Computed values

hexagonal AlNb4C2As(11-20) surface in P-6m2, t_film = 6.4 Å by DFT-PBEsol → vacuum work function 3.84 eV